Within LAK on r2SCAN geometries, interstitial H (charge 0; as H on metal; nearest metals Zn at 1.7 Å, Zn at 1.8 Å, Ga at 2.6 Å, Ga at 3.3 Å and Zn at 3.3 Å) in low-density a-InGaZnO₄ (ρ = 5.53 g/cm³) (remark: not checked against measurements; a learned potential made the glass; this form is never the stable one in HSE06) is found to have a standard deviation of the complete electron paramagnetic resonance line shape from hyperfine coupling to indium, gallium and hydrogen nuclei of 13.9 mT, an rms EPR linewidth ΔB_rms (whole pattern, In, Ga and H hyperfine structure, top-contributing nucleus left out) of 9.0 mT and a spin participation number divided by the number of atoms in the cell (N ≈ 170) of 0.034.